First-principles data

a-InZnO (In:Zn = 1:2), Zn atom (with a share of the trapped electrons; neighbours O at 1.99, 2.00 and 2.02 Å; nearest metal Zn at 2.48 Å; 1.78 Å from the defect) at an O vacancy (charge 0; the missing O was bonded to 4 Zn; nearest metals Zn at 1.6 Å, Zn at 1.7 Å, Zn at 1.8 Å, Zn at 2.4 Å and Zn at 3.4 Å) / r2SCAN ΔSCF (remark: not checked against measurements; a learned potential made the glass) / ΔBE(Zn 2p) relative to the Zn mean in the defect-free film -0.05 eV